DFT results

monoclinic ZrO2 [P2_1/c], substitutional zinc impurity at the zirconium site, charge -1, spin 1/2, about C1 symmetry, nucleus: O with 2 Zr at 2.08 to 2.13 Å and 1 O at 2.39 Å, with the most spin | PBEsol on HSE06 geometries (remark: this charge is never the stable one) | isotropic part of the ¹⁷O hyperfine tensor -23.3 MHz | ¹⁷O anisotropic HFCC A_aniso (A∥ = A_iso + 2A_aniso) -87.6 MHz | C_Q(¹⁷O) -9.66 MHz | atomic spin population (Voronoi partitioning) 0.583 electrons
sapphire (Al2O3), substitutional niobium impurity at the aluminum site, charge +1, spin 1/2, about C1 symmetry, nucleus: O with 3 Al at 1.84 to 2.01 Å and 1 Nb at 1.99 Å, 1.99 Å from the atom with the most spin | DD-PBE0 on HSE06 geometries | isotropic part of the ¹⁷O hyperfine tensor -1.33 MHz | ¹⁷O anisotropic HFCC A_aniso (A∥ = A_iso + 2A_aniso) -7.36 MHz | C_Q(¹⁷O) 1.78 MHz | atomic spin population (Voronoi partitioning) 0.059 electrons
monoclinic HfO2, substitutional calcium impurity at the hafnium site, charge -1, spin 1/2, about C1 symmetry, nucleus: O with 2 Hf at 1.96 to 2.04 Å and 1 Ca at 2.20 Å, 2.93 Å from the atom with the most spin | r2SCAN on HSE06 geometries (remark: this charge is never the stable one; in a test radical the isotropic part was over 25% off the all-electron value) | isotropic part of the ¹⁷O hyperfine tensor -6.09 MHz | ¹⁷O anisotropic HFCC A_aniso (A∥ = A_iso + 2A_aniso) -5.04 MHz
monoclinic Ga2O3, substitutional sulfur impurity at the oxygen site, charge +1, spin 1/2, on the O site with 3 Ga at a mean 1.91 Å, about C1 symmetry, nucleus: O with 4 Ga at 1.89 to 2.12 Å, 2.92 Å from the atom with the most spin | DD-PBE0 on HSE06 geometries (remark: this charge is never the stable one) | isotropic part of the ¹⁷O hyperfine tensor -11.9 MHz | ¹⁷O anisotropic HFCC A_aniso (A∥ = A_iso + 2A_aniso) -4.52 MHz | C_Q(¹⁷O) -2.09 MHz | atomic spin population (Voronoi partitioning) 0.026 electrons